Simulation summary

* tetragonal Cu1 Li1 Pd1 Pt1 [P4/nmm]: r2SCAN ΔEf -0.28 eV/atom
* tetragonal Ge2 Lu1 Ni2 [I4/mmm]: r2SCAN RMS Fermi velocity vF,rms 5.05 10⁵ m/s
* tetragonal C5 Er1 Nb4 [I4/m]: a learned potential, on a structure that the potential relaxed and DFT didn't volume of the MLFF-optimized structure without DFT optimization 11.64 Å3/atom, E_f (MLIP energy and geometry, not DFT-relaxed) -0.652 eV/atom, MLP-predicted formation energy with respect to competing phases for a structure relaxed by the MLP only, without DFT 4 meV atom⁻¹
* monoclinic Mg1 O4 Rb2 Sn1 [P2/m], carriers: electrons: PBEsol, with HSE06's band energies electron mobility along the highest-mobility axis (full matrix elements) 130 cm2/V·s, weighted electron mobility μ(m*_DOS/me)^(3/2) 21 cm2/V·s, electron momentum relaxation time 22 fs, n-type density-of-states effective mass from HSE06 bands 0.33 m_e
* trigonal Cl2 S1 Sc2 [P3̄m1]: r²SCAN+rVV10 density 3.11 g/cm3, decomposition energy ΔEd (compound minus competing phases) -20 meV atom⁻¹, cohesive energy (E_coh) 5.11 eV/atom, density of states at the Fermi level 0.41 per eV per atom
* monoclinic Li3 Nb1 O4 [P2₁/m]: r²SCAN+rVV10 density 3.92 g/cm3, decomposition energy ΔEd (compound minus competing phases) 44 meV atom⁻¹, cohesive energy (E_coh) 5.50 eV/atom
* Li2MgZnSb2 [Pmc21]: a calculation of effective masses (r²SCAN on HSE06's structure, without spin-orbit coupling) average hole effective mass 0.25 m_e, electron density-of-states effective mass 0.49 m_e, electron effective mass in the lightest direction 0.22 m_e, effective electron mass mn* in the direction of largest mass 0.34 m_e, vertical energy gap from the conduction band edge to the next band up 0.31 eV, m*_DOS,h 0.58 m_e
* tetragonal Al1 F1 I2 O6 [P4bm]: HSE06 calculated band gap 4.60 eV
* hexagonal Au1 Li1 Sn1 [P6₃/mmc]: r2SCAN ΔEf -0.43 eV/atom
* tetragonal B2 C2 La1 [P4/mbm]: PBEsol, Reuss's bound at 300 K Reuss-averaged bulk modulus at 300 K (PBEsol) 152.4 GPa
* Be(N3)Cl [P-6]: r²SCAN+rVV10 frequency of the lowest-lying optical mode -36 cm-1, max. Gamma-point phonon frequency (incl. LO/TO splitting) 2292 cm-1
* tetragonal Ga1 Mn1 Ni2 [I4/mmm]: r²SCAN, from the Fermi surface ⟨ħω_p⟩ 6.73 eV